Computed values

MnFe2Pt2Co7 [#25] (+4.5% shear strain between [100] and [010]) was studied in GGA-PBE, where its calculated band gap equals 0.0 eV.